{"formula": "Zr3P(4 1 1)", "sg": "P42/n, tetragonal", "xc": "r2SCAN", "work function [eV]": 3.72}
{"formula": "ZnHf3N(3 1 0)", "sg": "Pm-3m, cubic", "xc": "r2SCAN", "work function [eV]": 3.69}
{"formula": "ZrTa2C2", "sg": "Immm", "case": "(011) surface", "xc": "r2SCAN", "work function [eV]": 3.86}
{"formula": "Pd2Mg(1 1 0)", "sg": "I4/mmm, tetragonal", "xc": "r2SCAN", "work function [eV]": 4.33}
{"formula": "Mn5B6(1 3 1)", "sg": "Cmmm, orthorhombic", "xc": "r2SCAN", "work function [eV]": 4.82}
{"formula": "Ir2ErCa(2 0 1)", "sg": "P4/mmm, tetragonal", "xc": "r2SCAN", "work function [eV]": 2.69}
{"formula": "TlSe (thallium monoselenide)", "sg": "Fm-3m, cubic", "case": "(1 0 0)-oriented surface", "xc": "r2SCAN+rVV10", "work function [eV]": 4.93}
{"formula": "CoNi3", "sg": "Pmma", "case": "(010) surface", "xc": "r2SCAN", "work function [eV]": 4.56}
{"formula": "Ta3P", "sg": "I-4", "case": "(100) surface", "xc": "r2SCAN", "work function [eV]": 3.76}
{"formula": "W4Ta(1 0 3)", "sg": "C2/m, monoclinic", "xc": "r2SCAN", "work function [eV]": 4.79}
{"formula": "IrOsEr(2 1 1)", "sg": "Imma, orthorhombic", "xc": "r2SCAN", "work function [eV]": 4.09}
{"formula": "Ir2ErLa(1 1 0)", "sg": "P4/mmm, tetragonal", "xc": "PBEsol", "work function [eV]": 3.15}